Calculated properties

Within DFT (PBEsol), tetragonal copper indium aluminum sulfide (Cu2InAlS4) (#121) is found to have an electron band mass of 0.13 m0.
Within DFT (r2SCAN), Fr2BaPbF6 (R3) is found to have an electron band mass of 0.80 m0.
Within rSCAN, Ba2CaSnTe4 (P2/m) (remark: doubtful) is found to have an electron band mass of 0.41 m0.
Pb4Cd2S3Se3 (C2/m) was studied in DFT (r2SCAN), where its electron band mass equals 0.38 m0.
monoclinic Au1 S2 Sb1 (#6) was studied in rev-vdW-DF2, where its electron band mass equals 0.28 m0.
triclinic As1 Cd1 Ge2 P3 Zn1 (#1) was studied in DFT (PBEsol), where its electron band mass equals 0.07 m0.
Within rVV10, rhombohedral Cl1 F1 I1 Lu1 (#160) is found to have an electron band mass of 0.71 m0.
Within r²SCAN+rVV10, monoclinic barium copper cadmium sulfide (Ba2Cu2Cd2S5) (#12) is found to have an electron band mass of 0.28 m0.
monoclinic In1 La2 Sb1 Te6 (#8) was studied in HSE06+D3(BJ), where its electron band mass equals 0.23 m0.
Within TPSS, RbNaMg2Bi2 (P4mm) (remark: doubtful: the gap is so narrow that the bands may be inverted) is found to have an electron band mass of 0.05 m0.
rhombohedral C2 O6 Rb1 Sc1 (#148) was studied in DFT (r2SCAN), where its electron band mass equals 1.17 m0.
tetragonal cesium cadmium gallium selenide (CsCd2GaSe4) (#121) was studied in r²SCAN+D4, where its electron band mass equals 0.09 m0.